{"compound": "CaInMg", "space_group": "P4/nmm, no. 129", "method": "HSE", "V/N [Å³ per atom]": 28.2}
{"compound": "Se4SnTe4W3", "space_group": "Pmm2, no. 25", "system": "on the lattice of W3VSe4Te4", "method": "HSE", "calculated bandgap [eV]": 0.00}
{"compound": "AgAu3Ni2", "space_group": "P4/mmm, no. 123", "method": "EAM (force field)", "single-crystal elastic constant C44 [GPa]": 57.39, "Poisson's ratio (Hill)": 0.379, "aggregate compressional wave velocity VP [km s⁻¹]": 3.549, "vt (polycrystal) [km s⁻¹]": 1.568, "Debye characteristic temperature from elastic data [K]": 213.7}
{"compound": "Al2Ga2InP5", "space_group": "Imm2, no. 44", "method": "PET-MAD-S 1.6 (machine-learned potential)", "shear modulus (VRH average) [GPa]": 44.10, "aggregate Young's modulus Y (VRH) [GPa]": 110.9, "Poisson's ratio (Hill)": 0.257, "HV (empirical estimate) [GPa]": 6.660, "aggregate compressional wave velocity VP [km s⁻¹]": 6.124, "vt (polycrystal) [km s⁻¹]": 3.501}